B3LYP-D4/C-PCM with no outer waters run on [Cd(NH2OH)(H2O)5]2+ in water, octahedral, singlet, ligand bound by 1 amine N, protonated at O on N; ligand, in any protonation state: hydroxylamine finished: highest harmonic wavenumber = 3826 cm-1
B3LYP-D4/C-PCM with no outer waters run on [VCl(H2O)5]2+ in water, spin-1 octahedral complex finished: highest harmonic wavenumber = 3808 cm-1